zinc-blende GaAs (F-43m), H on As's site, charge -2, H relaxed off the site, like an interstitial beside a vacancy
functional: r²SCAN
interatomic distance between H and the closest of the gallium atoms neighboring it or its unrelaxed position: 1.62 Å
interatomic distance from H to its 2nd nearest Ga among the neighbours of H and of its original site: 1.83 Å
hydrogen–gallium separation for the 3rd to 4th closest Ga atoms in the combined coordination environment of H and its starting site: 3.13 Å
interatomic distance from H to each of its 2 nearest As among the neighbours of H and of its original site: 3.16 Å

beta-Ga2O3 (C2/m), interstitial H, charge +1
functional: HSE06
distance between H and its 3rd closest Ga neighbor: 2.48 Å
H–Ga bond-stretching force constant k (3rd closest Ga atom): 2.1 eV/Å²
4th to 5th shortest H–Ga interatomic distance: 2.51 Å
bond-stretching force constant k between H and its 4th through 5th closest Ga atoms: 2.4 eV/Å²